RuSc4Mg3(110) slab (P4/mmm, No. 123), slab thickness = 11.4 Å / r2SCAN / nearest-neighbor distance averaged over all atoms 2.965 angstrom / z_max − z_min of the slab's atomic positions 9.209 angstrom / minimum distance between any two atoms 2.597 angstrom
VMoS4 (C2/m, No. 12), 2D slab, 1-layer / r2SCAN+D3(BJ) / nearest-neighbor distance averaged over all atoms 2.358 angstrom / separation of the outermost nuclei along the surface normal 3.028 angstrom / a 3.172 angstrom / b-axis lattice constant 5.515 angstrom
BaSiTe3 (P-1), (100) surface, 11.3 Å film / r2SCAN / nearest-neighbor distance averaged over all atoms 2.699 angstrom / z_max − z_min of the slab's atomic positions 9.121 angstrom / minimum distance between any two atoms 2.465 angstrom
Sc4Ir2Si, (0001) film, about 15 Å thick (on the ordered crystal's own axes), with Ti for the outermost Sc / PBEsol / nearest-neighbor distance averaged over all atoms 2.659 angstrom / separation of the outermost nuclei along the surface normal 12.35 angstrom / nearest-neighbour separation between a substitutional atom and the host film 2.561 angstrom
Ag4Al5 (I4/mmm), (100) surface, 8.6 Å film / r2SCAN / nearest-neighbor distance averaged over all atoms 2.743 angstrom / z_max − z_min of the slab's atomic positions 7.161 angstrom / minimum distance between any two atoms 2.680 angstrom
TiV2Ru (F-43m), (110) surface, 10.6 Å film / r2SCAN / nearest-neighbor distance averaged over all atoms 2.532 angstrom / z_max − z_min of the slab's atomic positions 8.643 angstrom / minimum distance between any two atoms 2.435 angstrom
RuB2, (100)-oriented slab, thickness ~10 Å, Co replacing the outermost Ru atoms / PBEsol / nearest-neighbor distance averaged over all atoms 1.875 angstrom / separation of the outermost nuclei along the surface normal 8.359 angstrom / nearest-neighbour separation between a substitutional atom and the host film 1.954 angstrom
Al3Cu4Ag(11-20) slab (P3m1, No. 156), slab thickness = 6.8 Å / r2SCAN / nearest-neighbor distance averaged over all atoms 2.493 angstrom / z_max − z_min of the slab's atomic positions 5.859 angstrom / minimum distance between any two atoms 2.344 angstrom
TcBa3O6(010) slab (C2/m, No. 12), slab thickness = 9.0 Å / r2SCAN / nearest-neighbor distance averaged over all atoms 2.116 angstrom / z_max − z_min of the slab's atomic positions 8.384 angstrom / minimum distance between any two atoms 1.769 angstrom
Ca2Ti3O8 (C2/m), (110) surface, 5.2 Å film / HSE06 / nearest-neighbor distance averaged over all atoms 1.877 angstrom / z_max − z_min of the slab's atomic positions 4.799 angstrom / minimum distance between any two atoms 1.698 angstrom
PdPt3W2(110) slab (Pmm2, No. 25), slab thickness = 6.8 Å / r2SCAN / nearest-neighbor distance averaged over all atoms 2.670 angstrom / z_max − z_min of the slab's atomic positions 4.630 angstrom / minimum distance between any two atoms 2.613 angstrom
BiZrY(100) slab (I4/mmm, No. 139), slab thickness = 8.5 Å / r2SCAN / nearest-neighbor distance averaged over all atoms 3.104 angstrom / z_max − z_min of the slab's atomic positions 6.921 angstrom / minimum distance between any two atoms 3.006 angstrom
GaCuPdHf(110) slab (F-43m, No. 216), slab thickness = 6.6 Å / r2SCAN / nearest-neighbor distance averaged over all atoms 2.647 angstrom / z_max − z_min of the slab's atomic positions 4.580 angstrom / minimum distance between any two atoms 2.620 angstrom
AuRbTe(11-20) slab (P63/mmc, No. 194), slab thickness = 9.4 Å / r2SCAN / nearest-neighbor distance averaged over all atoms 2.891 angstrom / z_max − z_min of the slab's atomic positions 7.642 angstrom / minimum distance between any two atoms 2.584 angstrom
Ga5Mn2Ti(100) slab (I4/mmm, No. 139), slab thickness = 3.8 Å / PBEsol / nearest-neighbor distance averaged over all atoms 2.568 angstrom / z_max − z_min of the slab's atomic positions 2.166 angstrom / minimum distance between any two atoms 2.540 angstrom
Al2LaBaGe2(11-20) slab (P-3m1, No. 164), slab thickness = 6.4 Å / r2SCAN / nearest-neighbor distance averaged over all atoms 2.791 angstrom / z_max − z_min of the slab's atomic positions 4.978 angstrom / minimum distance between any two atoms 2.475 angstrom